Calculated properties

Formula & Symmetry & System & Theory & Remark & Result \\
\hline
Ba$_{4}$N$_{2}$FBr & R$\bar{3}$m, #166 & $\mathrm{S_{N}}$ defect, sublattice concentration 1/8 & PBEsol & - & ΔE$_{sub}$ -2.21 eV \\
SnNb$_{4}$Se$_{8}$ (001) surface & F$\bar{4}$3m, #216 & film thickness 5.3 Å & r2SCAN+SOC & doubtful: it includes the strain energy of another functional's geometry & surface energy per unit area 0.32 J m⁻² \\